Calculated properties

elemental tantalum (Ta) (Im-3m, cubic) by DFT-LDA => density of states within about 0.2 eV of the Fermi level 1.383 states/eV per atom, mean Fermi velocity 5.884 10⁵ m/s
L10 AgAu (P4/mmm, tetragonal), +1% uniaxial strain parallel to [100] by r2SCAN meta-GGA => density of states within about 0.2 eV of the Fermi level 0.272 states/eV per atom, mean Fermi velocity 12.90 10⁵ m/s, energy relative to the unstrained cell 0.299 meV/atom, uniaxial stress, positive in tension 0.531 GPa
VRuO4 (Cmmm, orthorhombic), -1% (001) biaxial strain by DFT (PBE) => density of states within about 0.2 eV of the Fermi level 0.657 states/eV per atom, energy relative to the unstrained cell 2.834 meV/atom, mean in-plane stress, positive in tension -3.902 GPa
Zr3Co3Ge2Si (P-6, hexagonal) by RPBE => density of states within about 0.2 eV of the Fermi level 0.682 states/eV per atom, spin polarisation near the Fermi level 8.82 %, largest spin moment on one atom 0.237 μB